{"formula": "MoWS4", "sg": "C2/m", "case": "two-dimensional (2D) nanosheet, 2 layers thick", "xc": "PBE+D3(BJ)", "electron affinity [eV]": 4.09}